With PBEsol on r2SCAN+rVV10 geometries, we obtain for Sb/Li co-substituted rutile TiO2 (3 Sb and 1 Li per 16 f.u., each replacing one Ti) (lowest arrangement found, stress-free, space group C2, the ideal rutile cell's axes a ≤ b) (remark: this method missed its lab check; the rutile cell can't hold a distortion that may lower it) an ion-clamped dielectric constant in the a direction of 6.11, a clamped-ion permittivity along the b axis of 6.17 and an ε∞ along c of 7.22.
Calculations on the reaction Si2Cl6* → 2 SiCl3* on Si-terminated PtSi(011) (axes b < a < c) precovered with 15.8 Si per nm² (1.58 nm² cell) with r2SCAN+rVV10//rev-vdW-DF2 (remark: the same calculation in rev-vdW-DF2 missed its lab check on clean surfaces' barriers; the search may have missed a lower arrangement of the layer; DFT didn't follow the whole path) yield a reaction barrier measured from the adsorbed reactant of 0.87 eV and a TS energy vs. gas-phase reactant of 0.26 eV.
Calculations on O-site-doped In2O3 (Ia-3) with [Br]/([Br] + [O]) = 1.04% (4.8×10²⁰ cm⁻³) (periodic array of neutral dopants, at the undoped r2SCAN lattice, no spin-orbit coupling) with TASK on r2SCAN geometries (remark: not checked against measurements) yield a doping-induced shift of the lowest VBM-derived level of -0.026 eV, a spectral weight of the lowest VBM-derived level of 84 %, an Ev(doped) − Ev(undoped) for the second-lowest sublevel of the split edge of 0.049 eV and a second-lowest-sublevel spectral weight of the split valence band edge Ev of 13 %.
Calculations on As on O's site in wurtzite ZnO in P63mc (net spin 0 μB at charge +5 and 1 μB at charge +4, in a metastable form at charge +5) with HSE06 (remark: it has rearranged away from the named sites; one charge is never the lowest (negative U); the same atoms are lower as another defect; an unsure charge correction; one vibration describes it poorly; such barriers missed their lab check, and real ones can be far lower) yield a classical hole capture barrier at charge +4 from the configuration coordinate diagram of 0.60 eV.
Calculations on a Zn atom (bonded to 4 O; 3.50 Å from the defect) at an O vacancy holding one H (charge -1; as H on metal; the missing O was bonded to 1 In, 1 Ga and 1 Zn; nearest metals Ga at 1.5 Å, Zn at 1.9 Å, In at 2.0 Å, Zn at 3.4 Å and Zn at 3.7 Å) in a-In–Ga–Zn–O with cation ratio In:Ga:Zn = 2:1:2 with LAK on r2SCAN geometries (remark: such values missed their lab check; a learned potential made the glass; it may ionize in a larger cell; metals trap two of the electrons, and in HSE06 such forms are almost never as stable as charge +1) yield a ⁶⁷Zn NMR quadrupolar coupling parameter C_Q of -16.4 MHz.
With r2SCAN+rVV10, we obtain for the band of the bend of OH bonded to Hf and Si (mixed with the Si-O stretch of O bonded to Hf and Si; 2 modes per cell) at the reacting site after the step O-HfI3* + NH3 → O-HfI2(NH2)* + HI (earlier: HfI4 binds at O-H and loses I as HI) on α-cristobalite SiO2(101) with 4.9 single silanols per nm² (1.6 nm² cell) (remark: such values missed their lab check in r2SCAN+rVV10; the product may have lower forms) a lowest harmonic frequency in the band of 1026 cm⁻¹, a maximum harmonic wavenumber among the band's modes of 1049 cm⁻¹, a harmonic frequency ω seen with the IR field perpendicular to the surface plane of 1047 cm⁻¹ and a harmonic vibrational frequency (E ∥ surface) of 1027 cm⁻¹.
With HSE06 on r2SCAN geometries, we obtain for an O atom (bonded to 1 In and 2 Ga; 2.62 Å from the defect) at interstitial H (charge +1; as a hydroxyl; nearest metals Ga at 2.4 Å, Ga at 2.5 Å, In at 2.6 Å, In at 2.6 Å and In at 2.7 Å) in amorphous oxide of In and Ga in the atomic ratio 1:1 (remark: such values missed their lab check; a learned potential made the glass) a ¹⁷O quadrupole coupling C_Q (eQV_zz/h) of 6.24 MHz.
Calculations on the reaction Ti(C6H6)2(g) + 2 SiHCl3(g) + 4 H2(g) → TiSi2(s) + 4/3 C6H6(g) + 2 C2H4(g) + 6 HCl(g) with r2SCAN+rVV10//rev-vdW-DF2 (remark: this method missed its lab check, putting depositions too far uphill) yield a reaction energy (electronic) of 3.65 eV, a thermodynamic driving force as ΔG of reaction at 200 °C, each gas at 1 bar of 2.03 eV, a thermodynamic driving force as ΔG of reaction at 300 °C, each gas at 1 bar of 1.64 eV and a thermodynamic driving force as ΔG of reaction at 400 °C, each gas at 1 bar of 1.26 eV.
With harmonic transition-state theory on rev-vdW-DF2, we obtain for the dissociation of adsorbed Al(CH3)3 to adsorbed Al(CH3)2 and CH3 on the Mo(321) surface with (CH3)3CN preadsorbed at a coverage of 3.0 nm⁻² (1.67 nm² cell) (remark: this method missed its lab check on clean surfaces' barriers; it may split as it lands; the layer has a lower arrangement that the search missed; the layer rearranges into a higher form than its reference, and a lower one may exist; the search may have missed a lower arrangement of the layer; may be too fast, as any rise to the separated fragments isn't counted) a log10 of the forward rate constant in s⁻¹ at 200 °C of 10.5, a log10 of the forward rate constant in s⁻¹ at 300 °C of 10.9 and a log10 of the forward rate constant in s⁻¹ at 400 °C of 11.2.
Calculations on Ti72N18O10 with an amorphous structure (melt-quenched) with PBEsol (remark: a learned potential made the glass) yield an O-to-closest-O separation (typ.) of 3.22 Å, a typical nearest-neighbour distance from O to N of 3.10 Å, a typical nearest-neighbour distance from O to Ti of 1.99 Å, a N-to-closest-N separation (typ.) of 2.96 Å, a typical nearest-neighbour distance from N to Ti of 2.00 Å and a Ti-to-closest-Ti separation (typ.) of 2.67 Å.
Calculations on substitutional N on the O site (N_O) in polar orthorhombic HfO2 in #29 (on the O site with 3 Hf neighbours at a mean 2.10 Å, net spin 1 μB at charge +4 and 0 μB at charge +3) with DD-r2SCAN (remark: it has rearranged away from the named sites; one charge is never the lowest (negative U)) yield an offset ΔQ of the potential energy curve minima for charge states +4 and +3 of 2.96 amu^½ Å and a max. atomic displacement, +4/+3 of 0.19 Å.
Calculations on oxygen at an interstitial site near the junction of orthorhombic-phase HfO2(100) and amorphous SiO2 (0.1 Å into the orthorhombic HfO2 from interface 1, bonded to 4 Hf at charge +1, bonded to 3 Hf at charge -2) with HISS (remark: one site in one model; a metastable level in HSE06; its depth differs with its charge; the same calculation in HSE06 missed its lab check) yield a (-1/-2) charge transition level above the VBM of orthorhombic HfO2 of 2.39 eV.
Calculations on an O atom (neighbours Ga at 1.81 Å (which has 4 O), Zn at 1.89 Å (4 O), Zn at 1.93 Å (3 O); 3.2 Å from the defect) at an O vacancy holding one H (charge -1; as H on metal; the missing O was bonded to 1 Ga and 3 Zn; nearest metals Zn at 1.7 Å, Ga at 1.8 Å, Zn at 2.1 Å, Zn at 2.1 Å and Ga at 3.4 Å) in amorphous In-Ga-Zn oxide (In:Ga:Zn = 1:3:6) with LAK ΔSCF on r2SCAN geometries (remark: not checked against measurements; a learned potential made the glass; it may ionize in a larger cell; metals trap two of the electrons, and in HSE06 such forms are almost never as stable as charge +1; without the cell's charged background, about 0.2 eV higher per unit of positive charge) yield a ΔEB(O 1s) with respect to the pristine-film O average of -0.44 eV.
With harmonic transition-state theory on rev-vdW-DF2, we obtain for the dissociation of adsorbed CH3C into adsorbed CH2C and H on the Hf/N-terminated HfN(100) surface (remark: this method missed its lab check on barriers) a log10 of the forward rate constant in s⁻¹ at 200 °C of 6.5, a log10 of the forward rate constant in s⁻¹ at 300 °C of 7.6, a log10 of the forward rate constant in s⁻¹ at 400 °C of 8.3 and a log10(k_rev/s⁻¹) at 300 °C, per site at unit coverages of 5.3.
Calculations on the loss of F⁻ from TeF6 on gas-phase electron attachment to leave neutral TeF5 with CCSD(T)//ωB97X-D3(BJ) (remark: not checked against measurements) yield a thermochemical onset at 0 K of 1.22 eV.
With HSE06, we obtain for interstitial O near the HfO2/Ge(001) interface (0.5 Å into the Ge from interface 1, the upper (001) face of Ge against HfO2, bonded to 2 Ge at charge +2, bonded to 1 Ge + 1 Hf at charge -2) (remark: one site in one model; this method missed its lab check) a one third of the trace of the 73Ge hyperfine tensor A, atom with the most spin, charge state +1 of -183.8 MHz.
With LAK on r2SCAN geometries, we obtain for GaAlAs2 (P-4m2) with a substitutional Be concentration of 6.8×10²⁰/cm³ (6.25% of Ga lattice sites) (ordered alloy, periodic array of neutral dopants, at the undoped r2SCAN lattice, no spin-orbit coupling) (remark: not checked against measurements) a VBM energy of the doped crystal relative to the pristine VBM, after alignment at the host cores of 0.063 eV, a retained spectral weight at the valence band maximum (VBM) of 99 %, a Be share of the VB edge of 0.7 %, a host-core-aligned shift of the conduction band minimum (CBM) with doping of 0.071 eV, a remaining spectral weight at the bottom of the conduction band of 94 % and a Be character at the bottom of the conduction band of 0.4 %.
Calculations on the reaction Ge-Ge + H2O → Ge-OH + H-Ge of one molecule with one Ge-Ge bond in amorphous GeSe network (at one 2.56 Å bond picked as typical, with the attacked Ge bonded to 1 Se and 2 Ge, and the leaving Ge to 1 Se and 3 Ge at angles of 98°, 128° and 132° to the bond) with rev-vdW-DF2 on r2SCAN+rVV10 geometries (remark: the same calculation in r2SCAN+rVV10 missed its lab check on reaction energies; a learned potential made the glass; the attacked bond doesn't fully break; includes a lasting rearrangement of the glass) yield a product-state energy with the free molecule plus empty glass as the zero of energy (negative = more stable) of 0.71 eV.
Calculations on Mg in an interstitial position (Mg_i) in hexagonal GeO2 (in the lowest form on its migration path) with HSE06 (remark: a rival form or path lies close; not checked against measurements) yield a lowest diagonal component of the elastic dipole tensor in its principal axes, for charge state +2 and a Fermi level at the valence band edge (positive if it swells the crystal) of -3.0 eV, an intermediate principal component of the defect elastic dipole in charge state +2, Fermi energy at the valence-band maximum, positive for a defect that expands the host of 0.9 eV and a highest principal component of the elastic dipole tensor, P_max (charge state +2, Fermi level at the valence band maximum, positive for expansion of the host) of 1.9 eV.
With r2SCAN on r2SCAN+rVV10 geometries, we obtain for a surface Ir atom (bonded to 9 Ir, and to N of the adsorbate; 1.2 Å below the adsorbate-free surface's top heavy atom) beside intact adsorbed NH on Ir(111) surface with a 1/4 ML (2×2) oxygen overlayer in fcc hollow sites (coverage 0.98 per nm²) an atoms-in-molecules (AIM) charge on Ir in the ground state of 0.16 e and a Bader charge of Ir with the core hole (hole charge included) of 0.00 e.
Calculations on the oxygen vacancy (V_O) close to the interface of indium-terminated InP(001) with HfO2 (1.2 Å into the amorphous HfO2 from interface 1, the upper cation-terminated (001) face of InP against HfO2, at a site bonded to 2 Hf + 1 In) with HSE06 (remark: one site in one model; a metastable level; a nearby site is lower; a lower state of another sort isn't counted; a lower structure may be missing; this method missed its lab check) yield a vertical transition level relative to the valence band maximum of InP, q = +1 → +2 of 0.33 eV, a reorganization energy in the final charge state, q = +1 → +2 of 0.83 eV and a total mass-weighted displacement, +2/+1 of 7.4 amu^½ Å.
With HSE06, we obtain for C on Al's site next to Ge on Al's site in α-Al2O3 in R-3c (charge +1, spin 1/2, about C3 symmetry, nucleus: O with 4 Al at 1.84 to 1.97 Å, 2.57 Å from the atom with the most spin, mean of 3 alike) a principal component of A(¹⁷O) with the smallest absolute value of -3.93 MHz, an intermediate-magnitude principal value of the ¹⁷O hyperfine tensor of -4.11 MHz, a largest-magnitude principal value of the ¹⁷O hyperfine tensor of -12.3 MHz and a core-polarisation term of the isotropic ¹⁷O HFCC of 1.73 MHz.
Calculations on nitrogen substituting for oxygen together with added fluorine near the amorphous SiO2/amorphous InGaZnO4 interface (6.5 Å into the amorphous InGaZnO4 from interface 1) with HSE06 (remark: one site in one model; a metastable level; the glass itself may hold the carrier; includes a wider rearrangement of the stack; an unsure charge correction; this method missed its lab check) yield a trap energy ET − EV for the +6/+5 transition, with respect to the a-InGaZnO4 valence band of 1.73 eV.
With r2SCAN, we obtain for an additional yttrium atom in an amorphous Si-rich SiN:H matrix with 13 atomic percent hydrogen (charge +3, Fermi level at mid-gap, mean over cells' lowest sites) (remark: not checked against measurements; the glass is a bond-switching model) a dissolution energy relative to bulk Y of 1.23 eV and a solution energy relative to a free Y atom of -2.88 eV.